Within r²SCAN molecular dynamics, the recoil ejection of O from the surface of surface-fluorinated monoclinic HfO2(-111) (F areal density 18.3 nm⁻²) (kick 50° from the outward normal at a random open azimuth to the O atom with 3 O-Hf bonds to the surface, 1.84 Å below the highest atom, 1.31 nm² cell at 0 K, single trajectory after a 14.48 eV recoil) is found to have an elevation of O relative to its starting height at an elapsed time of 70.88 fs of 3.58 Å and an elevation of O relative to its starting height at an elapsed time of 85.28 fs of 4.08 Å.